DFT results

Within PET-OMat-S (machine-learned potential), the Ru_{Fe} defect in cubic TaVFe4 intermetallic in F-43m, cubic (substitution level 1/16) is found to have a substitutional energy of 0.3 eV.

Within PBEsol, the Ge_{As} defect in tetragonal In2PAs in P4/mmm, tetragonal (substitution level 1/8) is found to have a substitutional energy of 0.6 eV.

Within r²SCAN, the Y_{Ba} defect in tetragonal BaMg2AuAg intermetallic in I4mm, tetragonal (substitution level 1/5) is found to have a substitutional energy of 0.3 eV.

Within PET-OMAD-S (machine-learned potential), the I_{S} defect (site 2 of 3) in orthorhombic Cu3AsS4 in Pmn2_1, orthorhombic (substitution level 1/16) is found to have a substitutional energy of 0.8 eV.

The Sn_{Bi} defect in tetragonal YZrBi intermetallic in I4/mmm, tetragonal (substitution level 1/10) was studied in PBEsol, where its substitutional energy equals -0.1 eV.

Within rev-vdW-DF2, the Pb_{Al} defect (site 9 of 9) in tetragonal PtAgCuAl9 intermetallic in P4mm, tetragonal (substitution level 1/36) (remark: doubtful: it includes the strain energy of another functional's geometry) is found to have a substitutional energy of 1.6 eV.

Within HSE06, the Na_{Mn} defect in D019 Mn3Ga in P6_3/mmc, hexagonal (substitution level 1/18) (remark: not the ground state) is found to have a substitutional energy of 0.7 eV.

Within HSE06, Mo substituting for Nb (site 3 of 6) in Nb14WPt in Cmmm (1 in 28) is found to have a substitutional energy of -0.2 eV.

The Zr_{V} defect in trigonal vanadium silicide VSi2 in P3_212, trigonal (substitution level 1/9) was studied in HSE06, where its substitutional energy equals 0.8 eV.

Within r²SCAN, the Ge_{Si} defect (6-fold site) in hexagonal BaSi4O9 in P-6c2, hexagonal (substitution level 1/8) (remark: doubtful) is found to have a substitutional energy of 3.2 eV.

S substituting for O in Ba2YbNbO6 in Fm-3m (1 in 18) was studied in PBEsol, where its substitutional energy equals 3.6 eV.

The Ga_{Sb} defect in tetragonal lanthanum yttrium antimonide La2YSb2 in P4/mbm, tetragonal (substitution level 1/16) was studied in SG4 (remark: doubtful: it includes the strain energy of another functional's geometry), where its substitutional energy equals 1.3 eV.

O substituting for N (next to 1 Al and 3 Ga) in Ga3AlN4 in Pmm2 (1 in 16) was studied in r2SCAN+D3(BJ)-ATM, where its substitutional energy equals -0.4 eV.

The Mg_{Mn} defect in beta-Mn3Al9Si (substitution level 1/6) was studied in r²SCAN, where its substitutional energy equals 2.3 eV.

Within HSE06, As substituting for Ge (site 3 of 5) in Ge5Si2C in Pm (1 in 20) (remark: doubtful: it includes the strain energy of another functional's geometry) is found to have a substitutional energy of 0.6 eV.

Mg substituting for Fe in bcc Fe in Im-3m (1 in 32) was studied in MACE-MPA-0 (machine-learned potential), where its substitutional energy equals 0.9 eV.